Relaxed structures from a DFT study of interstitial Be at the Ga core of the 30° Shockley partial in GaAs (F-43m)

They can include metastable forms and reference structures, such as a clean host or a free molecule. Learned potentials proposed many of the starting structures, and made any amorphous part.

The defect in the perfect supercell (As288BeGa288, charge +2, net moment 1.1 μB), relaxed in r2SCAN:
577
Lattice="20.8284 -19.6372 0 20.8284 19.6372 0 0 0 16.0337" pbc="T T T"
As 20.831 -17.181 0.001
Ga 23.145 -16.365 0.001
As 16.2 -13.91 0.001
As 23.145 -13.909 0
Ga 18.514 -13.092 0.001
Ga 25.459 -13.094 0.001
As 11.572 -10.636 0.001
As 18.514 -10.637 0.001
As 25.46 -10.636 0
Ga 13.886 -9.819 0.001
Ga 20.827 -9.82 0.002
Ga 27.773 -9.822 0.004
As 13.886 -7.364 0
As 20.825 -7.364 0.002
Ga 9.258 -6.547 0.001
Ga 16.199 -6.547 0.001
Ga 23.135 -6.545 0.006
Ga 30.089 -6.521 0.02
As 9.258 -4.092 0
As 16.199 -4.092 0
As 23.138 -4.09 0.001
As 30.068 -4.078 0.007
As 37.034 -4.098 0.005
Ga 4.632 -3.274 0.001
Ga 11.572 -3.276 0.001
Ga 18.512 -3.274 0.001
Ga 25.448 -3.268 0.006
Ga 32.378 -3.282 0.022
As 4.63 -0.818 0
As 11.572 -0.82 0
As 18.513 -0.819 0
As 25.452 -0.814 0.002
As 32.405 -0.828 -0.001
As 39.346 -0.818 0.002
Ga 0.004 0.001 0.001
Ga 6.945 -0.003 0.001
Ga 13.886 -0.004 0.001
Ga 20.826 0 0.001
Ga 27.763 0.007 0.007
Ga 34.717 0 0.005
As 6.944 2.453 0
As 13.887 2.452 0.001
As 20.828 2.455 0.001
As 27.769 2.46 0.002
As 34.715 2.454 0.001
Ga 9.258 3.268 0.001
Ga 16.2 3.269 0.001
Ga 23.14 3.273 0.002
Ga 30.082 3.28 0.007
Ga 37.03 3.273 0.002
As 9.259 5.725 0.002
As 16.202 5.726 0.002
As 23.143 5.728 0.001
As 30.085 5.732 0.003
Ga 11.573 6.539 0.002
Ga 18.515 6.544 0.001
Ga 25.456 6.546 0.002
Ga 32.4 6.548 0.002
As 11.581 8.998 0.005
As 18.514 9.001 0.002
As 25.458 9.001 0.001
Ga 13.893 9.829 0.012
Ga 20.829 9.817 0.002
Ga 27.772 9.818 0.001
As 20.83 12.273 0.003
As 27.773 12.273 0
Ga 16.192 13.081 0.012
Ga 23.146 13.091 0.001
As 23.146 15.546 0.001
Ga 18.52 16.365 0.002
Ga 19.674 -16.364 2.005
As 19.673 -13.909 2.005
As 26.615 -13.911 2.004
Ga 15.043 -13.092 2.005
Ga 21.987 -13.092 2.005
As 15.043 -10.637 2.005
As 21.987 -10.636 2.004
As 28.929 -10.64 2.006
Ga 10.415 -9.819 2.006
Ga 17.357 -9.82 2.005
Ga 24.3 -9.82 2.005
As 10.415 -7.364 2.005
As 17.356 -7.364 2.005
As 24.304 -7.364 2.002
As 31.252 -7.365 2.007
Ga 33.572 -6.556 1.996
Ga 12.728 -6.547 2.005
Ga 19.668 -6.546 2.006
Ga 26.617 -6.544 2.005
As 5.787 -4.091 2.004
As 12.729 -4.092 2.004
As 19.669 -4.091 2.005
As 26.608 -4.09 2.006
As 33.561 -4.098 2.008
Ga 8.102 -3.275 2.005
Ga 15.042 -3.275 2.005
Ga 21.981 -3.272 2.006
Ga 28.914 -3.263 2.019
Ga 35.873 -3.268 2.003
As 1.159 -0.818 2.005
As 8.101 -0.819 2.004
As 15.043 -0.82 2.004
As 21.983 -0.817 2.005
As 28.926 -0.812 2.007
As 35.874 -0.816 2.007
Ga 3.474 -0.001 2.005
Ga 10.415 -0.004 2.005
Ga 17.356 -0.003 2.005
Ga 24.294 0.003 2.007
Ga 31.242 -0.002 2.006
Ga 38.19 0.002 2.006
As 3.473 2.454 2.004
As 10.415 2.453 2.004
As 17.358 2.453 2.004
As 24.298 2.457 2.006
As 31.244 2.453 2.004
As 38.188 2.457 2.005
Ga 5.787 3.27 2.005
Ga 12.729 3.268 2.005
Ga 19.67 3.272 2.005
Ga 26.61 3.276 2.007
Ga 33.557 3.274 2.006
As 12.731 5.725 2.005
As 19.672 5.727 2.005
As 26.613 5.73 2.006
As 33.558 5.728 2.005
Ga 8.1 6.54 2.005
Ga 15.044 6.542 2.006
Ga 21.986 6.545 2.006
Ga 28.927 6.548 2.007
As 15.047 8.997 2.008
As 21.987 9 2.005
As 28.929 9.002 2.006
Ga 10.411 9.815 2.002
Ga 17.36 9.816 2.008
Ga 24.301 9.818 2.006
As 17.362 12.272 2.008
As 24.302 12.273 2.005
Ga 19.675 13.09 2.007
Ga 26.616 13.09 2.005
As 19.674 15.546 2.006
Ga 21.989 16.364 2.005
As 20.83 -17.181 4.009
Ga 23.145 -16.366 4.009
As 16.201 -13.908 4.009
As 23.144 -13.91 4.008
Ga 18.515 -13.091 4.009
Ga 25.457 -13.095 4.009
As 11.572 -10.637 4.009
As 18.515 -10.636 4.008
As 25.457 -10.638 4.008
Ga 13.886 -9.819 4.009
Ga 20.828 -9.819 4.008
Ga 27.769 -9.822 4.008
As 13.886 -7.364 4.009
As 20.83 -7.364 4.008
As 27.772 -7.365 4.008
Ga 9.257 -6.547 4.01
Ga 16.199 -6.547 4.009
Ga 23.143 -6.546 4.007
Ga 30.082 -6.545 4.006
As 9.258 -4.092 4.008
As 16.199 -4.092 4.009
As 23.139 -4.091 4.009
As 30.085 -4.09 4.01
As 37.031 -4.091 4.005
Ga 4.631 -3.274 4.009
Ga 11.572 -3.276 4.009
Ga 18.512 -3.273 4.009
Ga 25.449 -3.27 4.011
Ga 32.398 -3.269 4.006
As 4.63 -0.819 4.008
As 11.572 -0.82 4.008
As 18.513 -0.818 4.009
As 25.455 -0.816 4.009
As 32.402 -0.817 4.01
As 39.345 -0.817 4.009
Ga 0.003 0 4.009
Ga 6.944 -0.003 4.009
Ga 13.885 -0.004 4.009
Ga 20.825 0.001 4.01
Ga 27.766 0.006 4.011
Ga 34.715 0.004 4.009
As 6.944 2.453 4.008
As 13.886 2.452 4.008
As 20.827 2.456 4.01
As 27.77 2.459 4.01
As 34.716 2.457 4.009
Ga 9.258 3.268 4.009
Ga 16.2 3.268 4.009
Ga 23.14 3.274 4.01
Ga 30.085 3.273 4.008
Ga 37.03 3.275 4.009
As 9.258 5.725 4.008
As 16.203 5.723 4.008
As 23.142 5.729 4.01
As 30.086 5.728 4.009
Ga 11.571 6.541 4.008
Ga 18.516 6.542 4.01
Ga 25.456 6.547 4.01
Ga 32.4 6.546 4.009
As 11.573 8.998 4.005
As 18.518 8.998 4.01
As 25.457 9.002 4.01
Ga 13.887 9.813 4.009
Ga 20.831 9.817 4.011
Ga 27.771 9.819 4.01
As 13.892 12.27 4.006
As 20.834 12.273 4.008
As 27.771 12.274 4.01
Ga 16.205 13.091 4.01
Ga 23.147 13.091 4.009
As 23.145 15.546 4.008
Ga 18.518 16.366 4.008
Ga 19.674 -16.364 6.013
As 19.672 -13.909 6.013
As 26.614 -13.912 6.012
Ga 15.044 -13.09 6.013
Ga 21.986 -13.093 6.013
As 15.044 -10.636 6.013
As 21.985 -10.637 6.012
As 28.928 -10.64 6.011
Ga 10.415 -9.819 6.013
Ga 17.357 -9.819 6.013
Ga 24.297 -9.821 6.011
As 10.415 -7.364 6.013
As 17.358 -7.364 6.012
As 24.298 -7.365 6.012
As 31.244 -7.369 6.008
Ga 12.729 -6.547 6.013
Ga 19.67 -6.546 6.012
Ga 26.608 -6.544 6.008
Ga 33.551 -6.542 5.994
As 5.787 -4.092 6.013
As 12.729 -4.092 6.013
As 19.67 -4.091 6.013
As 26.611 -4.09 6.012
As 33.562 -4.09 6.009
Ga 8.101 -3.276 6.013
Ga 15.042 -3.275 6.013
Ga 21.981 -3.272 6.013
Ga 28.92 -3.267 6.007
Ga 35.877 -3.268 6.007
As 1.16 -0.817 6.012
As 8.101 -0.82 6.012
As 15.043 -0.82 6.012
As 21.984 -0.817 6.013
As 28.927 -0.814 6.013
As 35.874 -0.815 6.012
Ga 3.474 -0.001 6.013
Ga 10.415 -0.004 6.013
Ga 17.355 -0.001 6.014
Ga 24.296 0.002 6.013
Ga 31.239 0.006 6.009
Ga 38.19 0.003 6.012
As 3.473 2.454 6.012
As 10.415 2.451 6.012
As 17.356 2.455 6.015
As 24.299 2.457 6.014
As 31.243 2.458 6.013
As 38.188 2.457 6.013
Ga 5.787 3.269 6.013
Ga 12.728 3.267 6.012
Ga 19.67 3.272 6.015
Ga 26.611 3.276 6.014
Ga 33.557 3.277 6.012
As 12.73 5.723 6.01
As 19.671 5.728 6.015
As 26.614 5.73 6.014
As 33.558 5.73 6.013
Ga 8.099 6.54 6.012
Ga 15.046 6.535 6.012
Ga 21.985 6.545 6.015
Ga 28.928 6.546 6.013
As 15.05 8.99 6.008
As 21.986 9.001 6.015
As 28.929 9.001 6.013
Ga 10.412 9.811 6.006
Ga 17.363 9.814 6.014
Ga 24.3 9.818 6.015
As 17.369 12.271 6.009
As 24.299 12.274 6.015
Ga 19.682 13.091 6.012
Ga 26.615 13.09 6.015
As 19.675 15.547 6.011
Ga 21.99 16.365 6.013
As 20.831 -17.181 8.017
Ga 23.145 -16.366 8.017
As 16.201 -13.908 8.017
As 23.143 -13.91 8.017
Ga 18.515 -13.091 8.017
Ga 25.457 -13.096 8.016
As 11.572 -10.636 8.017
As 18.515 -10.636 8.017
As 25.455 -10.639 8.015
Ga 13.886 -9.819 8.018
Ga 20.828 -9.82 8.017
Ga 27.767 -9.825 8.012
As 13.886 -7.364 8.017
As 20.827 -7.364 8.017
As 27.767 -7.368 8.014
Ga 9.258 -6.547 8.018
Ga 16.2 -6.547 8.017
Ga 23.137 -6.545 8.014
Ga 30.072 -6.539 7.996
As 9.258 -4.092 8.017
As 16.199 -4.092 8.017
As 23.14 -4.09 8.017
As 30.082 -4.087 8.011
As 37.036 -4.088 8.009
Ga 4.632 -3.275 8.017
Ga 11.572 -3.276 8.017
Ga 18.512 -3.274 8.017
Ga 25.45 -3.269 8.014
Ga 32.389 -3.262 7.996
As 4.63 -0.819 8.017
As 11.572 -0.82 8.017
As 18.513 -0.819 8.017
As 25.454 -0.816 8.017
As 32.402 -0.811 8.015
As 39.347 -0.815 8.016
Ga 0.006 0.001 8.017
Ga 6.944 -0.004 8.017
Ga 13.886 -0.004 8.017
Ga 20.826 0 8.017
Ga 27.765 0.005 8.014
Ga 34.718 0.008 8.013
As 6.943 2.452 8.016
As 13.887 2.452 8.016
As 20.828 2.455 8.018
As 27.77 2.459 8.018
As 34.716 2.459 8.016
Ga 9.257 3.265 8.017
Ga 16.199 3.271 8.02
Ga 23.141 3.273 8.018
Ga 30.083 3.278 8.015
Ga 37.031 3.276 8.017
As 9.257 5.722 8.015
As 16.2 5.729 8.021
As 23.143 5.728 8.018
As 30.086 5.731 8.018
Ga 11.571 6.533 8.015
Ga 18.514 6.544 8.02
Ga 25.456 6.546 8.018
Ga 32.4 6.547 8.018
As 11.572 8.992 8.008
As 18.514 9.001 8.021
As 25.458 9.001 8.018
Ga 13.892 9.786 8.013
Ga 20.83 9.817 8.02
Ga 27.772 9.818 8.018
As 13.927 12.244 7.965
As 20.826 12.273 8.022
As 27.772 12.273 8.018
Ga 16.232 13.096 8.014
Ga 23.143 13.09 8.021
As 23.145 15.546 8.016
Ga 18.525 16.369 8.015
Ga 33.612 -6.585 9.946
Ga 19.675 -16.363 10.021
As 19.673 -13.908 10.021
As 26.613 -13.913 10.02
Ga 15.044 -13.09 10.022
Ga 21.986 -13.093 10.021
As 15.044 -10.636 10.022
As 21.985 -10.637 10.021
As 28.922 -10.645 10.017
Ga 10.415 -9.819 10.022
Ga 17.357 -9.819 10.022
Ga 24.298 -9.822 10.02
As 10.415 -7.364 10.021
As 17.357 -7.364 10.021
As 24.293 -7.366 10.02
As 31.236 -7.381 10.005
Ga 12.729 -6.547 10.022
Ga 19.669 -6.546 10.022
Ga 26.599 -6.54 10.005
As 5.787 -4.092 10.021
As 12.729 -4.092 10.021
As 19.669 -4.091 10.021
As 26.607 -4.088 10.022
As 33.571 -4.079 10.006
Ga 8.101 -3.275 10.022
Ga 15.042 -3.275 10.021
Ga 21.981 -3.272 10.021
Ga 28.913 -3.262 10.003
Ga 35.896 -3.258 10.012
As 1.16 -0.818 10.021
As 8.101 -0.82 10.021
As 15.043 -0.82 10.021
As 21.984 -0.817 10.021
As 28.924 -0.811 10.022
As 35.877 -0.808 10.018
Ga 3.474 -0.002 10.022
Ga 10.415 -0.004 10.021
Ga 17.355 -0.002 10.022
Ga 24.295 0.003 10.021
Ga 31.232 0.013 10.006
Ga 38.196 0.006 10.02
As 3.472 2.454 10.021
As 10.415 2.451 10.021
As 17.357 2.453 10.022
As 24.299 2.457 10.022
As 31.243 2.463 10.022
As 38.189 2.459 10.021
Ga 5.787 3.267 10.021
Ga 12.73 3.264 10.021
Ga 19.67 3.271 10.022
Ga 26.611 3.276 10.022
Ga 33.559 3.277 10.021
As 12.731 5.721 10.018
As 19.672 5.727 10.023
As 26.614 5.73 10.022
As 33.558 5.73 10.022
Ga 8.099 6.533 10.02
Ga 15.042 6.543 10.028
Ga 21.986 6.545 10.023
Ga 28.928 6.547 10.023
As 15.042 9.007 10.033
As 21.987 9 10.023
As 28.929 9.001 10.022
Ga 10.409 9.789 10.011
Ga 17.361 9.815 10.028
Ga 24.301 9.818 10.023
As 17.35 12.272 10.033
As 24.301 12.273 10.023
Ga 19.672 13.092 10.029
Ga 26.616 13.09 10.022
As 19.678 15.547 10.019
Ga 21.993 16.364 10.021
As 20.83 -17.181 12.026
Ga 23.145 -16.367 12.026
As 16.203 -13.905 12.026
As 23.141 -13.912 12.026
Ga 18.517 -13.09 12.027
Ga 25.455 -13.101 12.026
As 11.572 -10.636 12.026
As 18.515 -10.636 12.026
As 25.449 -10.645 12.026
Ga 27.764 -9.851 12.028
Ga 13.886 -9.819 12.026
Ga 20.828 -9.819 12.026
As 13.886 -7.364 12.025
As 20.827 -7.364 12.026
As 27.706 -7.392 12.034
Ga 29.994 -6.584 12.033
Ga 9.258 -6.547 12.026
Ga 16.199 -6.547 12.026
Ga 23.138 -6.544 12.027
As 9.258 -4.092 12.025
As 16.199 -4.092 12.025
As 23.138 -4.09 12.025
As 30.067 -4.078 12.029
As 37.046 -4.078 12.015
Ga 4.632 -3.274 12.026
Ga 11.572 -3.276 12.026
Ga 18.512 -3.274 12.026
Ga 25.447 -3.268 12.026
Ga 32.404 -3.173 12.033
As 4.63 -0.819 12.025
As 11.572 -0.82 12.025
As 18.513 -0.819 12.026
As 25.453 -0.815 12.026
As 39.347 -0.813 12.026
As 32.405 -0.746 12.035
Ga 0.007 0.002 12.027
Ga 6.944 -0.004 12.026
Ga 13.886 -0.004 12.026
Ga 20.825 0 12.026
Ga 27.763 0.008 12.027
Ga 34.742 0.018 12.028
As 6.943 2.452 12.025
As 13.887 2.452 12.026
As 20.828 2.455 12.026
As 27.769 2.46 12.026
As 34.719 2.467 12.027
Ga 9.257 3.264 12.026
Ga 16.2 3.268 12.026
Ga 23.14 3.273 12.027
Ga 30.082 3.277 12.028
Ga 37.036 3.279 12.027
As 9.255 5.721 12.025
As 16.202 5.725 12.028
As 23.143 5.728 12.027
As 30.086 5.73 12.027
Ga 11.571 6.519 12.025
Ga 18.516 6.542 12.027
Ga 25.457 6.546 12.027
Ga 32.4 6.547 12.027
As 11.566 8.979 12.014
As 18.517 8.998 12.028
As 25.458 9.001 12.027
Ga 13.869 9.792 12.042
Ga 20.832 9.817 12.028
Ga 27.772 9.818 12.027
As 20.831 12.273 12.028
As 27.772 12.273 12.026
Ga 16.218 13.116 12.042
Ga 23.146 13.091 12.027
As 23.145 15.546 12.026
Ga 18.538 16.373 12.025
As 13.881 12.276 12.14
Ga 32.58 -5.852 12.341
Ga 19.672 -16.367 14.031
As 19.671 -13.911 14.03
As 26.619 -13.907 14.03
Ga 15.044 -13.09 14.031
Ga 21.985 -13.095 14.031
As 15.044 -10.636 14.03
As 21.984 -10.638 14.03
As 28.938 -10.631 14.033
Ga 10.415 -9.819 14.031
Ga 17.357 -9.819 14.031
Ga 24.297 -9.823 14.033
As 10.415 -7.364 14.03
As 17.357 -7.364 14.03
As 24.289 -7.366 14.034
Ga 12.729 -6.547 14.03
Ga 19.669 -6.546 14.031
As 5.787 -4.092 14.03
As 12.729 -4.092 14.03
As 19.669 -4.091 14.03
As 26.603 -4.088 14.031
Ga 8.102 -3.275 14.03
Ga 15.042 -3.275 14.03
Ga 21.981 -3.272 14.031
Ga 28.906 -3.257 14.044
Ga 35.904 -3.283 14.023
As 1.161 -0.817 14.03
As 8.101 -0.82 14.03
As 15.043 -0.82 14.03
As 21.983 -0.817 14.03
As 28.922 -0.807 14.032
As 35.869 -0.828 14.034
Ga 3.476 0 14.031
Ga 10.415 -0.004 14.03
Ga 17.356 -0.002 14.03
Ga 24.295 0.003 14.031
Ga 38.19 -0.004 14.033
As 3.475 2.456 14.03
As 10.415 2.451 14.03
As 17.357 2.454 14.03
As 24.298 2.457 14.031
As 31.241 2.467 14.035
As 38.185 2.452 14.031
Ga 5.789 3.272 14.031
Ga 12.729 3.265 14.031
Ga 19.67 3.271 14.031
Ga 26.611 3.276 14.032
Ga 33.559 3.277 14.034
As 12.731 5.722 14.032
As 19.672 5.727 14.031
As 26.614 5.73 14.031
As 33.558 5.73 14.031
Ga 8.106 6.543 14.032
Ga 15.044 6.539 14.032
Ga 21.986 6.545 14.031
Ga 28.928 6.547 14.031
As 15.044 8.999 14.04
As 21.987 9 14.031
As 28.929 9.001 14.03
Ga 10.435 9.791 14.022
Ga 17.36 9.816 14.029
Ga 24.301 9.818 14.031
As 17.359 12.273 14.041
As 24.301 12.273 14.031
Ga 19.677 13.091 14.032
Ga 26.616 13.09 14.031
As 19.677 15.547 14.032
Ga 21.992 16.365 14.031
As 31.344 -7.362 14.081
Ga 26.593 -6.54 14.054
As 33.589 -4.186 14.082
Ga 31.23 0.018 14.055
Be 33.676 -6.63 14.237
As 27.784 -7.365 16.032
As 13.88 12.277 16.017
